{"compound": "neutral charge state of OV in 3C-SiC under an applied strain of (+0.8, +0.8, 0)%", "method": "PBE", "zero-phonon line [eV]": 1.291, "Huang-Rhys (HR) factor S": 0.957, "linear Stark dipole along the z axis [D]": -1.60}
{"compound": "hexagonal BN with strain components (+2%, +2%) and with the B(0,0) and N(-1,-2) atoms each replaced by carbon", "method": "ΔSCF with r²SCAN (spin-purified singlet)", "zero-phonon line [eV]": 2.425}